Calculated properties

Within HSE06 hybrid DFT, a Ga atom (bonded to 3 N at 2.00 to 2.01 Å; 0.0 Å from the defect's centre; 0.7 Å into the GaN from the interface) at a Ga dangling bond (backed by three N) (charge 0; spin moment 1 μB; 0.7 Å into the GaN from the interface) in a stack of SiO2 on GaN(1-100) (remark: one small model of the interface) is found to have a Ga IAO charge (ground state) of 0.59 e.